First-principles data

Co$_2$Ge (dicobalt germanide) (space group P4/nmm) | WC | DOS within ~0.4 eV of E$_F$ 1.115 states/eV per atom | spin polarization P close to the Fermi level -60.66 % | maximum spin magnetic moment on a single atom 0.978 μB
Ca$_2$Ge$_3$Pd$_4$Si (space group C222), substitutional Zr impurity at the Ca site, 1 out of 6 | HISS | DOS within ~0.4 eV of E$_F$ 0.338 states/eV per atom